Computed values

r2SCAN+rVV10 run on Pb2Se5 in P1 finished: ferroelectric switching barrier (upper bound) = 5.2 meV atom⁻¹, upper bound on the polar well depth = 5.2 meV atom⁻¹, upper limit of the intrinsic coercive field = 1.6 MV/cm, energy difference ΔE (non-polar reference minus polar structure) = 5.2 meV atom⁻¹
r2SCAN meta-GGA run on wurtzite-derived CdGeN2 finished: ferroelectric switching barrier (upper bound) = 332 meV atom⁻¹, upper limit of the intrinsic coercive field = 57.7 MV/cm, energy difference ΔE (non-polar reference minus polar structure) = 332 meV atom⁻¹
r2SCAN+U run on ZnCr2GeO6 in R3 finished: ferroelectric switching barrier (upper bound) = 155 meV atom⁻¹, upper bound on the polar well depth = 116 meV atom⁻¹, upper limit of the intrinsic coercive field = 43.2 MV/cm, energy difference ΔE (non-polar reference minus polar structure) = 155 meV atom⁻¹
r2SCAN meta-GGA run on Ti3Sn2O10 in Cmm2 finished: ferroelectric switching barrier (upper bound) = 343 meV atom⁻¹, energy difference ΔE (non-polar reference minus polar structure) = 317 meV atom⁻¹
r2SCAN meta-GGA run on Rb2GeF6 in P63mc finished: ferroelectric switching barrier (upper bound) = 597 meV atom⁻¹, upper bound on the polar well depth = 46.7 meV atom⁻¹, upper limit of the intrinsic coercive field = 182 MV/cm, energy difference ΔE (non-polar reference minus polar structure) = 597 meV atom⁻¹
r2SCAN meta-GGA run on AsP2O7 in P1 finished: ferroelectric switching barrier (upper bound) = 213 meV atom⁻¹, upper bound on the polar well depth = 15.5 meV atom⁻¹, upper limit of the intrinsic coercive field = 283 MV/cm, energy difference ΔE (non-polar reference minus polar structure) = 15.5 meV atom⁻¹
r2SCAN meta-GGA run on NaBe2(BO3)F2 in C2 finished: ferroelectric switching barrier (upper bound) = 219 meV atom⁻¹, upper bound on the polar well depth = 45.6 meV atom⁻¹, energy difference ΔE (non-polar reference minus polar structure) = 138 meV atom⁻¹
r2SCAN meta-GGA run on wurtz-stannite Cu2CdSiS4 finished: ferroelectric switching barrier (upper bound) = 249 meV atom⁻¹, upper bound on the polar well depth = 249 meV atom⁻¹, upper limit of the intrinsic coercive field = 53.2 MV/cm, energy difference ΔE (non-polar reference minus polar structure) = 249 meV atom⁻¹
r2SCAN+U run on TiVO4 in Cm finished: ferroelectric switching barrier (upper bound) = 660 meV atom⁻¹
r2SCAN+U run on Mg2SnVO6 in P1 finished: ferroelectric switching barrier (upper bound) = 99.4 meV atom⁻¹
r2SCAN meta-GGA run on Li2SO4·H2O in P21 finished: ferroelectric switching barrier (upper bound) = 102 meV atom⁻¹, upper bound on the polar well depth = 102 meV atom⁻¹, upper limit of the intrinsic coercive field = 181 MV/cm, energy difference ΔE (non-polar reference minus polar structure) = 102 meV atom⁻¹
r2SCAN+U run on GaCrV2O6 in R3 finished: ferroelectric switching barrier (upper bound) = 239 meV atom⁻¹